First-principles data

crystal, symmetry, system, method, remark, H − H(Fm3̄m) [meV/atom]
ScPb₂TaO₆, P2₁/c, external pressure of 6 GPa, LDA, doubtful: it includes the strain energy of another functional's geometry, -22.93